compound & case & functional & remark & migration energy barrier [eV] \\
\hline
anatase (titanium dioxide) & interstitial Ar diffusion, path: the lowest for long-range travel, charge 0 & HSE06 hybrid DFT & not checked against measurements & 0.56 \\